LDA (VWN) predicts that TiNiIrAl [F-43m, no. 216] (8 GPa) has a density of states within about 0.2 eV of the Fermi level of 0.714 states/eV per atom and a mean Fermi velocity of 3.428 10⁵ m/s.

rev-vdW-DF2 gives CoGe<sub>2</sub>N<sub>2</sub>S<sub>2</sub> [C2/m, no. 12] (2 GPa) a density of states within about 0.2 eV of the Fermi level of 0.367 states/eV per atom.

optB86b-vdW gives Bi2Sc2AlN5 [R3m] a density of states within about 0.2 eV of the Fermi level of 0.152 states/eV per atom.

r2SCAN+rVV10 gives L12 FePt<sub>3</sub> [Pm-3m, no. 221] (remark: not the ground state) a density of states within about 0.2 eV of the Fermi level of 0.751 states/eV per atom, a mean Fermi velocity of 4.205 10⁵ m/s, a spin polarisation near the Fermi level of -25.63 % and a largest spin moment on one atom of 3.514 μB. As measured, FePt3 (Pm-3m) has an ordered moment of 3.3 μB (Cu3Au type, for Fe, 0 K, saturation moment).

DFT-r2SCAN predicts that Ag<sub>2</sub>AuIn [P4/mmm, no. 123] (in the Pd<sub>2</sub>AuIn lattice) has a density of states within about 0.2 eV of the Fermi level of 0.254 states/eV per atom and a mean Fermi velocity of 12.75 10⁵ m/s.

DFT-PBEsol predicts that Zr<sub>2</sub>RuIn [P4/mmm, no. 123] has a density of states within about 0.2 eV of the Fermi level of 0.841 states/eV per atom and a mean Fermi velocity of 2.829 10⁵ m/s.

DFT-PBEsol gives HfV<sub>3</sub>Al<sub>2</sub>C<sub>2</sub> [P3m1, no. 156] a density of states within about 0.2 eV of the Fermi level of 0.505 states/eV per atom, a shear modulus (Hill average) of 126.6 GPa, a Young's modulus (Hill average) of 303.8 GPa, an elastic constant C11 of 332.3 GPa, an elastic constant C12 of 76.06 GPa and an elastic constant C13 of 99.41 GPa.

AM05 gives LaZnGa [P6<sub>3</sub>/mmc, no. 194] a density of states within about 0.2 eV of the Fermi level of 0.758 states/eV per atom.

DFT (LDA) predicts that TiCu<sub>2</sub>Zn [Fm-3m, no. 225] (in the ZrCu<sub>2</sub>Zn lattice) has a density of states within about 0.2 eV of the Fermi level of 0.453 states/eV per atom, a mean Fermi velocity of 4.217 10⁵ m/s, a shear modulus (Hill average) of 42.28 GPa, a Young's modulus (Hill average) of 110.5 GPa, an elastic constant C11 of 118.3 GPa and an elastic constant C12 of 84.06 GPa.

r2SCAN+rVV10 gives D019 WCo<sub>3</sub> [P6<sub>3</sub>/mmc, no. 194] ((10-10) biaxial strain, ε<sub>∥</sub> = +3%, ε<sub>⊥</sub> = 0) a density of states within about 0.2 eV of the Fermi level of 0.512 states/eV per atom, a spin polarisation near the Fermi level of 7.09 % and a largest spin moment on one atom of 0.970 μB.

DFT (LDA) predicts that Ni5Al [Cmmm] has a density of states within about 0.2 eV of the Fermi level of 1.200 states/eV per atom, a spin polarisation near the Fermi level of -42.00 % and a largest spin moment on one atom of 0.255 μB.

DFT-PBEsol gives TaPd<sub>3</sub> [P6<sub>3</sub>/mmc, no. 194] a density of states within about 0.2 eV of the Fermi level of 0.485 states/eV per atom.

SCAN+rVV10 gives ZrNbC [P-62m] a density of states within about 0.2 eV of the Fermi level of 0.757 states/eV per atom.

WC predicts that SrAgBi [I4<sub>1</sub>md, no. 109] (2 GPa) has a density of states within about 0.2 eV of the Fermi level of 0.337 states/eV per atom.

r2SCAN+rVV10 gives HfTaNi<sub>4</sub>Si<sub>4</sub> [Cmmm, no. 65] (15 GPa) a density of states within about 0.2 eV of the Fermi level of 0.502 states/eV per atom.

rVV10 predicts that CuGaAl [P4/nmm] has a density of states within about 0.2 eV of the Fermi level of 0.316 states/eV per atom and an energy relative to the F-43m structure of -3.78 meV/atom.